Computed values

Ga2GeS (I-42d) was studied in PBEsol+D3 (remark: doubtful: it includes the strain energy of another functional's geometry), where its ΔHf equals -0.37 eV atom⁻¹.

SnRhRuY(110) surface (F-43m) (6.9 Å film) was studied in DFT (LDA), where its work function φ equals 3.72 eV.

Within DFT-HSE06, neutral N_i in VTiGe (I4/mmm) (30-atom cell) is found to have a mean density of states in a window of roughly ±0.4 eV centred on EF of 0.356 states/eV per atom.

Ba2Cs4Cl4IBr3 (Amm2) was studied in DFT-HSE06, where its ΔHf equals -2.22 eV atom⁻¹.

Within rev-vdW-DF2, neutral Vac_Ir in AlIrRuMo5 (Pmm2) (32-atom cell, from the pure elements) (remark: doubtful: it includes the strain energy of another functional's geometry) is found to have a defect formation energy of 3.71 eV.

Within MACE-MPA-0 (machine-learned potential), Co6Nb2Ta5(10-11) surface (R-3m) (8.4 Å film) is found to have an E_surf of 2.68 J/m².

Within DFT-PBEsol, BiAu2Sr2 (P4/mbm) is found to have a mean density of states in a window of roughly ±0.4 eV centred on EF of 0.514 states/eV per atom.

Within DFT-r2SCAN, Co3Mn2Ge (Cmmm) is found to have a cell volume per atom of 11.6 Å^3/atom.